Simulation summary

| Compound | Symmetry | System | Method | O binding energy (one added atom) [eV] | Effective volume of one added oxygen atom [Å3] | O-induced change in net cell magnetic moment (one atom added) [μ_B] |
|---|---|---|---|---|---|---|
| LTO lanthanum copper oxide | - | O_i | r2SCAN meta-GGA | -0.22 | 4.5 | 0.00 |
| ZnBa3O4 | Cmm2, No. 35 | O_i | r2SCAN meta-GGA | 1.26 | -2.6 | 0.00 |
| A15 triniobium aluminide | - | O_i | r2SCAN meta-GGA | 3.23 | 8.6 | 0.00 |